Computed values

Within SevenNet-l3i5 (machine-learned potential), ordered In₀.₄Al₀.₆As₀.₈Sb₀.₂ (space group R3m) (remark: without LO-TO splitting) is found to have a maximum zone-center phonon frequency (no LO-TO splitting) of 346 cm^-1.
Within PBEsol, Ni₃Nb₂Mg (space group P4/mmm) ((001)-plane biaxial strain: -0.8%) (remark: without LO-TO splitting) is found to have a maximum zone-center phonon frequency (no LO-TO splitting) of 291 cm^-1.
Within r²SCAN, Rb2PbCd2Se4 (space group C2/m) (+1% uniaxial strain along [010]) (remark: without LO-TO splitting) is found to have a maximum zone-center phonon frequency (no LO-TO splitting) of 199 cm^-1.
Hf₂Mg₃ (space group R3̄m) was studied in PBEsol (remark: without LO-TO splitting), where its maximum zone-center phonon frequency (no LO-TO splitting) equals 249 cm^-1.
In₇N₃Sb₄ (space group R3) (external pressure of 6 GPa) was studied in r²SCAN (remark: without LO-TO splitting), where its maximum zone-center phonon frequency (no LO-TO splitting) equals 541 cm^-1.
RuTa₃ (space group Immm) was studied in r²SCAN (remark: without LO-TO splitting), where its maximum zone-center phonon frequency (no LO-TO splitting) equals 214 cm^-1.
Within PBEsol, In₄ZnP₄S (space group R3m) (remark: without LO-TO splitting) is found to have a maximum zone-center phonon frequency (no LO-TO splitting) of 354 cm^-1.
Ba₃SiS₅ (space group I4/mcm) was studied in r²SCAN+D3(BJ) (remark: without LO-TO splitting), where its maximum zone-center phonon frequency (no LO-TO splitting) equals 548 cm^-1.
Within HSE06, RuPdSrGe₂ (space group I4̄m2) (remark: without LO-TO splitting) is found to have a maximum zone-center phonon frequency (no LO-TO splitting) of 251 cm^-1.
Within PBEsol, InRh₃Mg₂ (space group Cmmm) ([100] axis strained by -2.25%, remaining dimensions unchanged) (remark: without LO-TO splitting) is found to have a maximum zone-center phonon frequency (no LO-TO splitting) of 329 cm^-1.
Within PET-OMat-S (machine-learned potential), KRbLaYTe4 (space group P2/m) (+1.6% biaxial strain in the (001) plane) (remark: without LO-TO splitting) is found to have a maximum zone-center phonon frequency (no LO-TO splitting) of 152 cm^-1.
Ca₂SrO₃ (space group Immm) was studied in r²SCAN (remark: without LO-TO splitting), where its maximum zone-center phonon frequency (no LO-TO splitting) equals 539 cm^-1.